Calculated properties

With r²SCAN+D3(BJ)+SOC, we obtain for N substituting for S in Pd3AgS4 (space group P42/m) (1 in 16) (remark: doubtful: it includes the strain energy of another functional's geometry) an energy of substitution of 3.27 eV.
With PBEsol, we obtain for Hg substituting for Ag in AgSnBi (space group F-43m) (1 in 8) an energy of substitution of 0.20 eV.